Calculated properties

Task: estimate the DFT (PBEsol) result for the (11-20) surface of AlB2P2As [P3m1] (6.7 Å film).
Answer: surface energy σ 0.84 J/m2